First-principles data

At the B2GP-PLYP-D3(BJ)//ωB97X-D3(BJ) level, the gas-phase ion-pair formation e⁻ + MgH(NEtMe) → Mg(NEtMe)⁺ (rearranged) + H⁻ + e⁻ (remark: not checked against measurements) shows an E_th (thermochemical, 0 K) of 9.02 eV.

According to r²SCAN-D4//ωB97X-D3(BJ), the gas-phase dissociative ionization e⁻ + SnHEt2 → SnEt2 + H⁺ + 2 e⁻ (remark: not checked against measurements) has an E_th (thermochemical, 0 K) of 15.70 eV.

At the B2GP-PLYP-D3(BJ)//ωB97X-D3(BJ) level, the gas-phase dissociative ionization e⁻ + TaCl3(NMe2) → TaCl2(NMe2)⁺ + Cl + 2 e⁻ (remark: not checked against measurements) shows an E_th (thermochemical, 0 K) of 11.01 eV.

According to ωB97M-V//ωB97X-D3(BJ), the gas-phase dissociative electron attachment e⁻ + PH2(SH) → PH(SH) + H⁻ (remark: not checked against measurements) has an E_th (thermochemical, 0 K) of 2.44 eV.

According to PBE0-D3(BJ)//ωB97X-D3(BJ), the gas-phase dissociative electron attachment e⁻ + SeMe → Se + CH3⁻ (remark: not checked against measurements) has an E_th (thermochemical, 0 K) of 2.81 eV.

At the PBE0-D3(BJ)//ωB97X-D3(BJ) level, the gas-phase dissociative electron attachment e⁻ + SiMe3(SH) → SiMe2(SH)⁻ + CH3 (remark: not checked against measurements) shows an E_th (thermochemical, 0 K) of 2.46 eV.

According to B2GP-PLYP-D3(BJ)//ωB97X-D3(BJ), the gas-phase dissociative electron attachment e⁻ + Ge(dmamp) → Ge⁻ + dmamp (dmamp: 1-dimethylamino-2-methyl-2-propoxo) (remark: not checked against measurements) has an E_th (thermochemical, 0 K) of 3.33 eV.

According to r²SCAN-D4//ωB97X-D3(BJ), the process TaCl₄(OH)(g) + e⁻ → TaCl₃(OH)(g) + Cl⁺(g) + 2e⁻ (remark: not checked against measurements) has an E_th (thermochemical, 0 K) of 17.00 eV.

At the CCSD(T)//ωB97X-D3(BJ) level, the process NbOBr₃(g) + e⁻ → NbBr₃(g) + O⁺(g) + 2e⁻ (remark: not checked against measurements; some of this molecule's thresholds have a large triples correction) shows an E_th (thermochemical, 0 K) of 21.15 eV.

At the PBE0-D3(BJ)//ωB97X-D3(BJ) level, the reaction Ir(C₂H₄)(CO)(g) + e⁻ → Ir(C₂H₄)⁻(g) + CO⁺(g) + e⁻ (remark: not checked against measurements; a ground state's spin is unsure) shows an E_th (thermochemical, 0 K) of 15.86 eV.

At the r²SCAN-D4//ωB97X-D3(BJ) level, the gas-phase ion-pair formation e⁻ + Htfac → CF3C(OH)CHCO⁻ (rearranged) + CH3⁺ + e⁻ (parent molecule: trifluoroacetylacetone (enol)) (remark: not checked against measurements) shows an E_th (thermochemical, 0 K) of 10.25 eV.

At the CCSD(T)//ωB97X-D3(BJ) level, the gas-phase dissociative ionization e⁻ + Si(vinyl)F3 → SiF3⁺ + C2H3 + 2 e⁻ (remark: not checked against measurements) shows an E_th (thermochemical, 0 K) of 13.72 eV.